First-principles data

Compound	Symmetry	Theory	Remark	Harmonic mean of the directional hole effective masses [m0]
KNbO3	Amm2	optB88-vdW	doubtful	1.612